With harmonic transition-state theory on optB88-vdW//rev-vdW-DF2, we obtain for the reaction Me-amd* + CH3CH2OH* → HMe-amd* + CH3CH2O* on Ir(111) (HMe-amd: N,N'-dimethylacetamidine, Me-amd: N,N'-dimethylacetamidinate) (remark: the same calculation in rev-vdW-DF2 missed its lab check on barriers) a log₁₀(k_1/s⁻¹), forward step, per site with θ = 1 for each adsorbed reactant, T = 200 °C of 7.6, a log₁₀(k_1/s⁻¹), forward step, per site with θ = 1 for each adsorbed reactant, T = 300 °C of 8.3, a log₁₀(k_1/s⁻¹), forward step, per site with θ = 1 for each adsorbed reactant, T = 400 °C of 8.7 and a log10(k_rev/s⁻¹) at 300 °C, per site at unit coverages of 13.1. With harmonic transition-state theory on rev-vdW-DF2, we obtain for surface decomposition of AlCl2F* to AlClF* + Cl* on the Al termination of Al3Ti(110) (remark: this method missed its lab check on barriers) a log10(k_f/s⁻¹) at 200 °C of 9.6, a log10(k_f/s⁻¹) at 300 °C of 10.2, a log10(k_f/s⁻¹) at 400 °C of 10.6, a log10(k_rev/s⁻¹) at 300 °C, per site at unit coverages of 12.2 and a common logarithm of the reaction probability per molecule striking the surface from the gas at 300 °C of 0.0.